DFT results

Formula	System	Theory	Remark	Ferroelectric switching barrier [meV per formula unit]
polar orthorhombic (Pca2_1) ZrO2, Sc on 6.25% of cation sites, compensating O vacancies on 1.56% of O sites, uncompensated O vacancies on 1.56% of O sites	σ = 0, Zr30Sc2O62 SQS (one configuration), homogeneous P reversal through Pbcm, O anions traversing the metal planes	HSE06 on r2SCAN+rVV10 geometries	not checked against measurements	163.4